Q: What does PET-OMAD-S (machine-learned potential) give for neutral V_Ti (next to 1 C, 2 N and 3 O) in triclinic Ti6CN2O3 (#2) (36-atom simulation cell, with respect to the elemental phases)?
A: The E_form is 2.05 eV.